First-principles data

Zr2ZnIn [P4/mmm] | r²SCAN | average DOS within approximately ±0.2 eV of the Fermi level: 0.865 states/eV per atom | mean Fermi velocity ⟨vF⟩: 2.833 10⁵ m/s
In3GaTe4 [R-3m], (11-20) surface, 6.4 Å film | HSE06 | average DOS within approximately ±0.2 eV of the Fermi level: 0.139 states/eV per atom
ScCoFeGe2 [I-4m2, no. 119], (100)-oriented surface, 3.9 Å slab | HISS | average DOS within approximately ±0.2 eV of the Fermi level: 0.295 states/eV per atom | spin polarization around the Fermi energy: -18.44 % | highest spin magnetic moment among all atomic sites: 3.052 μB
Hf2CoNi6, (001) film, about 12 Å thick (on the ordered crystal's own axes) | HSE06 | average DOS within approximately ±0.2 eV of the Fermi level: 0.335 states/eV per atom | spin polarization around the Fermi energy: 6.01 % | highest spin magnetic moment among all atomic sites: 1.914 μB
RuIr3 [Pm-3m, no. 221], (111)-oriented surface, 8.8 Å slab | LDA (remark: doubtful) | average DOS within approximately ±0.2 eV of the Fermi level: 1.112 states/eV per atom
Pd4Au [Immm], (001) surface, 6.9 Å film | HSE06 | average DOS within approximately ±0.2 eV of the Fermi level: 0.815 states/eV per atom
Hf2Nb3C2N3 [C2/m, no. 12], (100)-oriented surface, 4.6 Å slab | r2SCAN+SOC | average DOS within approximately ±0.2 eV of the Fermi level: 0.670 states/eV per atom
Os2B3 [P63/mmc, no. 194], (10-10)-oriented surface, 7.6 Å slab | LDA | average DOS within approximately ±0.2 eV of the Fermi level: 0.328 states/eV per atom
IrSn4 [Ccce], (010) surface, 11.5 Å film | PBEsol | average DOS within approximately ±0.2 eV of the Fermi level: 0.533 states/eV per atom
LaCo2Zn5 [Immm] | HSE06 | average DOS within approximately ±0.2 eV of the Fermi level: 0.391 states/eV per atom
La5Pt2 [C2/c, no. 15], (001)-oriented surface, 7.2 Å slab | PBEsol | average DOS within approximately ±0.2 eV of the Fermi level: 1.179 states/eV per atom
RuCoNi2 [R-3m, no. 166], (10-10)-oriented surface, 5.9 Å slab | r²SCAN | average DOS within approximately ±0.2 eV of the Fermi level: 1.259 states/eV per atom | spin polarization around the Fermi energy: -43.74 % | highest spin magnetic moment among all atomic sites: 2.064 μB
LaRh2Si2N [I4/mmm, no. 139], (100)-oriented surface, 8.0 Å slab | HSE06 | average DOS within approximately ±0.2 eV of the Fermi level: 0.277 states/eV per atom
SrMgPt2Zn [I-4m2], (100) surface, 8.3 Å film | HSE06 | average DOS within approximately ±0.2 eV of the Fermi level: 0.443 states/eV per atom
ordered TaNiGe0.5Si0.5 [Pmc21, no. 26], (010)-oriented surface, 14.1 Å slab | HSE06 | average DOS within approximately ±0.2 eV of the Fermi level: 0.491 states/eV per atom
Hf3In4 [P4/mbm, no. 127], (110)-oriented surface, 14.3 Å slab | PBEsol | average DOS within approximately ±0.2 eV of the Fermi level: 0.812 states/eV per atom
GdPt2Si2 [P4/nmm] | r²SCAN | average DOS within approximately ±0.2 eV of the Fermi level: 0.448 states/eV per atom | spin polarization around the Fermi energy: -0.32 % | highest spin magnetic moment among all atomic sites: 6.818 μB
Ag3Cu [P4/nmm, no. 129] | r2SCAN+D3(BJ)-ATM | average DOS within approximately ±0.2 eV of the Fermi level: 0.269 states/eV per atom
YPt2Sn, film with its surfaces parallel to the (10-10) planes, ca. 12 Å thick, outermost platinum exchanged for palladium | optPBE-vdW | average DOS within approximately ±0.2 eV of the Fermi level: 0.392 states/eV per atom
La2Y4Sn3O2 [I4/mmm], (101) surface, 4.6 Å film | HISS | average DOS within approximately ±0.2 eV of the Fermi level: 0.724 states/eV per atom
ordered In0.75Ga0.25As0.5Sb0.5 [C2/m, no. 12], (100)-oriented surface, 6.7 Å slab | PBEsol | average DOS within approximately ±0.2 eV of the Fermi level: 0.614 states/eV per atom
Cu8In [I4/mmm], (100) surface, 15.5 Å film | PBEsol (remark: doubtful) | average DOS within approximately ±0.2 eV of the Fermi level: 0.354 states/eV per atom
HfPdCu [I4mm] | HSE06 | average DOS within approximately ±0.2 eV of the Fermi level: 0.286 states/eV per atom | mean Fermi velocity ⟨vF⟩: 6.528 10⁵ m/s
Na2IrO4 [C2/m, no. 12], (001)-oriented surface, 5.2 Å slab | r²SCAN | average DOS within approximately ±0.2 eV of the Fermi level: 0.445 states/eV per atom | spin polarization around the Fermi energy: 98.95 % | highest spin magnetic moment among all atomic sites: 0.498 μB